First-principles data

With DFT-PBE, we obtain for CsCr5Te8 (space group C2/m) a density of 6.02 g/cm³, an energy above competing phases of -31 meV/atom, a cohesive energy of 3.23 eV/atom and a states at Fermi level of 0.05 per eV per atom.
With DFT-r2SCAN, we obtain for KBaFe2O3N (space group P-1) a density of 4.51 g/cm³ and a cohesive energy of 4.80 eV/atom.
With DFT-r2SCAN, we obtain for rutile nickel fluoride (space group No. 136) a density of 4.84 g/cm³, an energy above competing phases of -521 meV/atom and a cohesive energy of 4.39 eV/atom. As measured, NiF2 (P42/mnm) has a density of 4.72 g/cm³ (pycnometry in benzene) and a cohesive energy of 4.26 eV per atom (heats of formation).
Calculations on PON (phosphorus oxynitride) (space group No. 9) with DFT-r2SCAN yield a density of 2.90 g/cm³, an energy above competing phases of 30 meV/atom and a cohesive energy of 4.93 eV/atom.
Calculations on HfNF (space group No. 166) with r2SCAN+rVV10 yield a density of 10.26 g/cm³, an energy above competing phases of 38 meV/atom and a cohesive energy of 6.98 eV/atom.
Calculations on K3Fe2Cl9 (space group P-3m1) with r2SCAN+U+rVV10 yield a density of 2.66 g/cm³ and an energy above competing phases of -3 meV/atom.
Calculations on CaO6 (space group Fddd) with DFT-r2SCAN yield a density of 2.11 g/cm³, an energy above competing phases of 207 meV/atom and a cohesive energy of 3.47 eV/atom.
Calculations on La2Ti4O11 (space group C2/m) with DFT-r2SCAN yield a density of 5.22 g/cm³, an energy above competing phases of 39 meV/atom and a cohesive energy of 6.90 eV/atom.
Calculations on MgAl$_2$TiO$_6$ (space group No. 146) with DFT-r2SCAN yield a density of 3.96 g/cm³.
With DFT-r2SCAN, we obtain for LiSiB (space group No. 216) a density of 2.45 g/cm³, an energy above competing phases of 38 meV/atom and a cohesive energy of 4.32 eV/atom.
Calculations on brannerite-type copper metavanadate (space group No. 12) with DFT-r2SCAN yield a density of 4.38 g/cm³, an energy above competing phases of 8 meV/atom and a cohesive energy of 5.48 eV/atom.
Calculations on MnPtO$_4$ (space group No. 65) with DFT-r2SCAN yield a density of 8.66 g/cm³, an energy above competing phases of 26 meV/atom, a cohesive energy of 4.67 eV/atom and a states at Fermi level of 0.04 per eV per atom.